Computed values

Calculations on an As dangling bond (backed by two Ga) near the interface of Al2O3 on As-terminated GaAs(001) (0.7 Å into the GaAs from interface 1, the upper As-terminated (001) face of GaAs against Al2O3, total charge 0, reaction: among the atoms of As-H + HF, a step that breaks As-H and F-H and forms As-As and H-H) with r2SCAN (remark: one path at one site in one model; the start was held apart, and is no minimum; not checked against measurements) yield an IS energy vs. isolated neutral passivated site + HF(g) of -0.30 eV.
With RPBE, we obtain for Si dangling bond with two Si and one O back bonds near the Si(001)/HfO2 interface (0.6 Å into the Si from interface 2, the lower (001) face of Si against HfO2, total charge 0, reaction: Si-H + HF → Si-F + H2) (remark: one path at one site in one model; not checked against measurements) an IS energy vs. isolated neutral passivated site + HF(g) of 0.58 eV, an energy of the activated complex (ref. charge-neutral passivated site alone and free HF) of 1.48 eV, a final-state energy EFS measured from the neutral passivated site and gas-phase HF at infinite separation of -0.69 eV and an asymptotic reaction energy (separated reactants to separated products) of -1.07 eV.